DFT results

According to DFT (PBEsol), bismuth dioxide (BiO2) (P42/mnm) has a bulk elastic modulus of 133 GPa.
According to rVV10, tantalum disulfide (TaS2) (R-3m) has a bulk elastic modulus of 49 GPa.
According to MACE-MPA-0 (machine-learned potential), Fe2PtPdNi4 (Pmm2) has a bulk elastic modulus of 200 GPa.
According to DFT (r2SCAN), VPtAl (P63/mmc) has a bulk elastic modulus of 163 GPa.
At the PET-MAD-S 1.6 (machine-learned potential) level, MgY3Ga2 (P4/mmm) shows a bulk elastic modulus of 55 GPa.
According to PET-OMat-S (machine-learned potential), MnCo2Pd9 (P4/mmm) (fixed MnCo2Ni9 cell) has a bulk elastic modulus of 687 GPa.
At the MACE-MPA-0 (machine-learned potential) level, SnCd2STe2 (C2/m) shows a bulk elastic modulus of 38 GPa.
According to DFT (PBEsol), CaRh3Ge2 (P6/mmm) has a bulk elastic modulus of 155 GPa.